First-principles data

Cd4Hg3Te7 [R3m], Mn substituting for Cd (site 3 of 4), 1 in 12
functional: GAM
remark: doubtful: it includes the strain energy of another functional's geometry
substitution energy: 0.05 eV

hexagonal NbB2
functional: r2SCAN+SOC
density of states within about 0.4 eV of the Fermi level: 0.316 states/eV per atom

Mg4La2PtCu [Amm2], Mn substituting for Cu, 1 in 4
functional: r2SCAN
remark: doubtful
substitution energy: 1.87 eV

orthorhombic V2ZnO6 [Amm2]
functional: r2SCAN
elastic Debye temperature: 307.3 K

TaCu2Al [P4mm], (110) surface, 9.9 Å film
functional: r2SCAN+SOC
surface energy: 2.09 J/m²

MnCu3Al4 [P4/mmm], neutral Cu vacancy (next to 8 Al, 5 Cu and 1 Mn), 32-atom cell
functional: optPBE-vdW
density of states within about 0.4 eV of the Fermi level: 0.379 states/eV per atom
spin polarisation near the Fermi level: -17.33 %
net spin moment of the cell: 10.04 μB
largest spin moment on one atom: 2.524 μB

trigonal Al3Cu7Ru2 [P3m1]
functional: HSE06
density of states within about 0.4 eV of the Fermi level: 0.310 states/eV per atom

monoclinic CuRh3 [C2/m], neutral O(i), supercell size: 32 atoms
functional: r2SCAN
density of states within about 0.4 eV of the Fermi level: 1.239 states/eV per atom

CuAuSn [F-43m], (110) surface, 4.3 Å film
functional: HSE06
remark: doubtful: it includes the strain energy of another functional's geometry
surface energy: 0.79 J/m²

9R-RuBaO3 [R-3m], Pt(Ru) (site 1 of 2), 1 out of 6
functional: r2SCAN+SOC
density of states within about 0.4 eV of the Fermi level: 0.553 states/eV per atom

A15 AuTa3
functional: HISS
density of states within about 0.4 eV of the Fermi level: 0.800 states/eV per atom

tetragonal Mg4SrGe3 [P4/mmm], Ba(Sr), 1 out of 4
functional: HSE06
remark: doubtful: it includes the strain energy of another functional's geometry
substitution energy: -0.27 eV